DFT results

Task: estimate the r²SCAN+rVV10 result for ZrIBr2 (No. 59).
Answer: formation energy -1.4 eV per atom

Q: What does r2SCAN meta-GGA give for bcc Cr (no spin)?
A: The formation energy is 0.3 eV per atom.

Task: estimate the HSEsol result for AlMg2CuTe4 (No. 82).
Answer: formation energy -0.7 eV per atom

Q: What does vdW-DF-cx give for TaSeO3F3 (No. 148)?
A: The formation energy is -2.2 eV per atom.

Q: What does r2SCAN meta-GGA give for VBe4AgO7 (No. 186)?
A: The formation energy is -2.5 eV per atom.

Task: estimate the r2SCAN meta-GGA result for OsTa6 (No. 139).
Answer: formation energy -0.2 eV per atom

Q: What does r²SCAN+rVV10 give for Ti4Sr3Cs2O11F2 (No. 42)?
A: The formation energy is -3.3 eV per atom.

Q: What does r2SCAN meta-GGA give for Heusler AlTaRu2 (no spin)?
A: The formation energy is -0.8 eV per atom.

Task: estimate the r2SCAN meta-GGA result for Y2Li2Ge3 (No. 63).
Answer: formation energy -0.8 eV per atom

Task: estimate the r2SCAN meta-GGA result for sulvanite-type TaCu3Te4.
Answer: formation energy -0.3 eV per atom

Q: What does r²SCAN+U give for PtRuCl6 (Fdd2)?
A: The formation energy is -0.7 eV per atom.

Task: estimate the r2SCAN meta-GGA result for Heusler AlTiRu2 (No. 225).
Answer: formation energy -0.8 eV per atom

Task: estimate the r2SCAN meta-GGA result for Ga4Zr14Sc2CsSi10Sb2 (No. 65).
Answer: formation energy -0.9 eV per atom

Q: What does r²SCAN+rVV10 give for KVN2 (Cmce)?
A: The formation energy is -1.0 eV per atom.

Task: estimate the r2SCAN meta-GGA result for BaCs2SiO4 (No. 198).
Answer: formation energy -2.6 eV per atom

Q: What does r²SCAN+U give for VMg3O4 (No. 13)?
A: The formation energy is -2.8 eV per atom.

Task: estimate the r²SCAN+D4 result for ScSe2 (No. 164).
Answer: formation energy -1.4 eV per atom

Task: estimate the r2SCAN meta-GGA result for W2VB4 (No. 71).
Answer: formation energy -0.5 eV per atom

Q: What does r2SCAN meta-GGA give for Mo3RbO6 (No. 11)?
A: The formation energy is -2.1 eV per atom.

Q: What does r2SCAN meta-GGA give for TiRe5N3 (P63mc)?
A: The formation energy is -0.5 eV per atom.

Q: What does r2SCAN meta-GGA give for Cr2ScRbO8 (No. 62)?
A: The formation energy is -2.4 eV per atom.

Task: estimate the r²SCAN+rVV10 result for Pt3OsSb3As3Te2 (No. 4).
Answer: formation energy -0.4 eV per atom

Task: estimate the r²SCAN+U result for Ni9La15O32 (No. 1).
Answer: formation energy -2.9 eV per atom

Q: What does HSE06+D3 give for ZnYAsS (No. 156)?
A: The formation energy is -1.4 eV per atom.

Task: estimate the r²SCAN+rVV10 result for BeAg2SiSe2S2 (No. 5).
Answer: formation energy -0.6 eV per atom

Q: What does HSE06+D3 give for ZnCd3Te4 (No. 121)?
A: The formation energy is -0.5 eV per atom.

Q: What does r2SCAN meta-GGA give for LaPd2 (P4/nmm)?
A: The formation energy is -0.8 eV per atom.

Q: What does r²SCAN+rVV10 give for Al6ON5Cl (No. 9)?
A: The formation energy is -1.8 eV per atom.

Task: estimate the r2SCAN meta-GGA result for Co3Ni4Ga5 (P-3m1).
Answer: formation energy -0.3 eV per atom

Q: What does r2SCAN meta-GGA give for SnSc2Th2SiC (No. 12)?
A: The formation energy is -0.8 eV per atom.

Task: estimate the r2SCAN meta-GGA result for Mn2Ni3In (P-3m1).
Answer: formation energy -0.2 eV per atom

Task: estimate the r²SCAN+rVV10 result for LiGeO2F (No. 6).
Answer: formation energy -2.4 eV per atom